Q: What does r2SCAN+rVV10 give for B2C18O4F12 (P21/c, #14)?
A: The lattice energy is 226.4 kJ/mol.